Within vdW-DF-cx, the trigonal Mg2SrCO (11-20) surface (space group P3m1) (film 3.7 angstroms in thickness) is found to have an EA of 2.12 eV. Within LAK, the trigonal tellurium (0001) surface (film 11.9 angstroms in thickness) is found to have an EA of 4.78 eV. Experimentally, Te (P3121) has an electron affinity of 4.44 eV (298 K). the orthorhombic ordered Ge0.5Si0.5O2 (110) surface (space group C2221) (film 15.2 angstroms in thickness) was studied in HSE06@PBE, where its EA equals 3.62 eV. Within HSE06@PBE, the zinc blende Si0.5Ge0.5 (110) surface (H-capped slab of thickness 7.8 Å) is found to have an EA of 3.04 eV. Within HSE06@PBE, a 2D slab of monoclinic GaInAl2TeSe3 (space group Cm) (layer count 4) (remark: doubtful) is found to have an EA of 4.31 eV. Within PBE, the (100) surface of Y2ScInN4 (space group I4/mmm) (4.8 Å film) is found to have an EA of 2.83 eV. The (11-20) surface of Sr2Cl2BrI (space group R3m) (9.6 Å film) was studied in HSE06@PBE, where its EA equals 2.56 eV. The (100) surface of In2AlP2Sb (space group Imm2) (8.4 Å film) was studied in PBEsol, where its EA equals 4.03 eV. Within rev-vdW-DF2, a sheet of WO2Br2 (space group Pmma) (2 layers) is found to have an EA of 6.26 eV. Within PBE, a 2D slab of monoclinic ZnWO4 (zinc tungsten oxide) (space group C2/c) (layer count 2) is found to have an EA of 4.35 eV. Within optB88-vdW, a 2D slab of rhombohedral GaAsP2Se6 (space group R3) (layer count 4) (remark: doubtful) is found to have an EA of 4.60 eV. Within PBE, the (100) surface of α-cristobalite GeO2 (space group P41212) (9.9 Å film) is found to have an EA of 5.21 eV. the rock salt barium monoselenide (110) surface (space group Fm-3m) (film 11.6 angstroms in thickness) was studied in HSE06@PBE, where its EA equals 1.98 eV. As measured, BaSe (cubic, Fm-3m) has an electron affinity of 0.95 eV (298 K). the trigonal AlTlPAs (11-20) surface (space group P3m1) (film 6.2 angstroms in thickness) was studied in PBEsol, where its EA equals 4.77 eV. A 2D slab of rucklidgeite (Bi2PbTe4) (layer count 2) was studied in r2SCAN+rVV10, where its EA equals 4.34 eV. Within r2SCAN+D4, a 2D slab of rhombohedral Sb2Se2Te (space group R-3m) (layer count 3) is found to have an EA of 4.67 eV. Within optB86b-vdW, the tetragonal ordered Sc0.5In0.5N (001) surface (space group I41/amd) (film 9.1 angstroms in thickness) is found to have an EA of 3.78 eV. The (0001) surface of SnO2 (space group P3221) (6.4 Å film) was studied in PBEsol, where its EA equals 6.65 eV. When SnO2 (P42/mnm) is measured, the electron affinity is 5 eV. Within LDA, the tetragonal ordered Al0.4Ga0.6P (100) surface (space group I-4m2) (film 3.9 angstroms in thickness) is found to have an EA of 3.99 eV. Within LDA, the neutral V_Te defect (site 2 of 2) in a sheet of MoSeTe (supercell of 36 atoms) (remark: doubtful) is found to have an EA of 5.14 eV. Within HSE06@PBE, a (100)-oriented slab of NaHS (sodium sulfhydrate) (film thickness ~11 Å, plane indexed on the ordered lattice, Ag replacing the outermost Na atoms) is found to have an EA of 3.58 eV. The (010) surface of P2Te3 (space group Pnma) (3.8 Å film) was studied in HSE06, where its EA equals 3.54 eV. A 2D slab of monoclinic ordered Hf0.5Ti0.5S2 (space group P2/m) (layer number N = 1) was studied in PBEsol, where its EA equals 5.71 eV. Within HSE06, the rhombohedral TaScBa2S6 (11-20) surface (space group R-3) (film 3.5 angstroms in thickness) is found to have an EA of 4.95 eV. the beta-trisilicon tetranitride (0001) surface (film 4.4 angstroms in thickness) was studied in r2SCAN+D3(BJ), where its EA equals 4.31 eV. Experiment gives Si3N4 (amorphous) an electron affinity of 2 eV. Within PBE+D3(BJ), the (010) surface of Ga3PAsSb (space group Cm) (6.2 Å film) is found to have an EA of 4.68 eV. A 2D slab of monoclinic ordered PtS0.5Se1.5 (space group Pm) (layer number N = 1) was studied in rev-vdW-DF2 (remark: doubtful), where its EA equals 4.49 eV. Within PBEsol, the trirutile Bi2MgO6 (100) surface (film 7.3 angstroms in thickness) is found to have an EA of 7.04 eV. A 2D slab of monoclinic AuLiI4 (space group P21/c) (layer count 2) was studied in PBE+D3(BJ), where its EA equals 5.33 eV. Within r2SCAN, the rhombohedral Al3In2P4As (11-20) surface (space group R3m) (film 8.0 angstroms in thickness) is found to have an EA of 4.10 eV. Within r2SCAN, the orthorhombic ordered Cd0.8Hg0.2Te (100) surface (space group Imm2) (film 4.6 angstroms in thickness) is found to have an EA of 3.31 eV. the trigonal ordered AlP0.5Sb0.5 (11-20) surface (space group P3m1) (film 4.1 angstroms in thickness) was studied in PBE, where its EA equals 3.89 eV.